Simulation summary

formula	case	functional	remark	result
c-CeO2(100) (fluorite, Fm-3m, free-standing slab, 6 cation layers)	pristine surfaces, ε_biaxial = +2%	HSE06 on r2SCAN+rVV10 geometries	this method missed its lab check; the k-mesh can miss a band edge	ionization energy from the bulk VBM averaged over both surfaces 8.12 eV
freestanding Hf0.5Zr0.5O2 membrane with (111) faces and 6 cation layers, derived from the monoclinic P21/c polymorph	Hf and Zr in alternate planes, bare, 1 Sr on Hf sites and 1 O vacancy per 49 Å² cell, dopants in the outermost cation layer	r2SCAN+rVV10	not checked against measurements; the k-mesh can miss a band edge	ionisation potential of the dopant-side surface 6.64 eV; energy from the valence band maximum to the vacuum level at the far face 7.10 eV; surface electron affinity on the side of the slab closer to the dopants 2.45 eV; electron affinity of the far surface 2.91 eV; theoretical bandgap energy (counting any surface states) 4.2 eV
freestanding ZrO2 membrane with (-111) faces and 6 cation layers, derived from the monoclinic P21/c polymorph	with 2 H2O taken up on each face, doped with 1 Al for Zr and 1 interstitial H per 44 Å² cell, dopants in the middle layers	one-shot HSE06 on r2SCAN+rVV10 orbitals and geometries	not checked against measurements; sensitive to the arrangement of H; the k-mesh can miss a band edge	ionization potential (IP) at the face with the higher vacuum level 7.35 eV; depth of the valence band maximum below the lower of the two surface vacuum levels 7.10 eV; electron affinity (E_vac − EC), higher-E_vac face 2.03 eV; electron affinity of the surface with the lower vacuum level 1.78 eV; theoretical bandgap energy (counting any surface states) 5.3 eV
freestanding Hf0.5Zr0.5O2 membrane with (110) faces and 8 cation layers, derived from the monoclinic P21/c polymorph	interleaved Hf and Zr planes, top and bottom surfaces each with 1 HF adsorbed per 38 Å² cell	one-shot HSE06 on r2SCAN+rVV10 orbitals and geometries	this method missed its lab check; sensitive to the arrangement of H; the k-mesh can miss a band edge	IP (bulk VBM, higher-vacuum-level side) 8.47 eV; ionization energy from the bulk VBM at the surface with the lower vacuum level 8.39 eV
cubic-derived (Fm-3m) ZrO2 (110) film with 8 layers of metal ions and vacuum on both sides	H2O uptake: 3 per 36 Å² per face	one-shot HSE06 on r2SCAN+rVV10 orbitals and geometries	not checked against measurements; the film left that phase as it relaxed, and what it became depends on the search; some molecules are loosely bound and turn easily; sensitive to the arrangement of H; the k-mesh can miss a band edge	ionization potential (IP) at the face with the higher vacuum level 7.93 eV; depth of the valence band maximum below the lower of the two surface vacuum levels 6.67 eV; electron affinity (E_vac − EC), higher-E_vac face 2.18 eV; electron affinity of the surface with the lower vacuum level 0.92 eV
c-CeO2(111) (fluorite, Fm-3m, free-standing slab, 6 cation layers)	unpassivated slab, 1×2 in-plane supercell, 1 Hf in place of Ce per 102 Å², dopants in the second cation plane	r2SCAN+rVV10	not checked against measurements; the k-mesh can miss a band edge	ionisation potential of the dopant-side surface 6.57 eV; energy from the valence band maximum to the vacuum level at the far face 6.57 eV; surface electron affinity on the side of the slab closer to the dopants 4.49 eV; electron affinity of the far surface 4.48 eV; theoretical bandgap energy (counting any surface states) 2.1 eV
a free-standing (001) film of 6 cation layers cut from polar orthorhombic (Pca21) Hf0.5Zr0.5O2	polar axis c, Hf and Zr in alternate planes, 1×2 cell, with 2 × (OH⁻ added on the positive face and H⁺ added on the negative face), doped with 1 Zn for Hf and 1 O vacancy per 53 Å² cell, dopants in the middle layers	r2SCAN+rVV10	not checked against measurements; the doped film is only metastable; sensitive to the arrangement of H; the k-mesh can miss a band edge	ionization energy at the positive polar face 6.31 eV; ionization energy (IE) at the face with negative polarization charge 5.68 eV; electron affinity χ of the positively poled surface 2.63 eV; E_vac − E_CBM at the negative polar face 2.00 eV; theoretical bandgap energy (counting any surface states) 3.7 eV
unsupported (001) nanosheet comprising 6 cationic layers of orthorhombic Pca21-Hf0.5Zr0.5O2	P ∥ c, Hf/Zr layer-ordered, 1×2 supercell, passivated by 2 OH⁻ on the +P face and 2 H⁺ on the −P face, 2 Nd_Hf + 1 V_O per 53 Å², dopants in the central layers	r2SCAN+rVV10	not checked against measurements; the doped film is only metastable; sensitive to the arrangement of H; the k-mesh can miss a band edge; 4f levels left out	ionization energy at the positive polar face 6.78 eV; ionization energy (IE) at the face with negative polarization charge 6.99 eV; electron affinity χ of the positively poled surface 2.66 eV; E_vac − E_CBM at the negative polar face 2.86 eV; theoretical bandgap energy (counting any surface states) 4.1 eV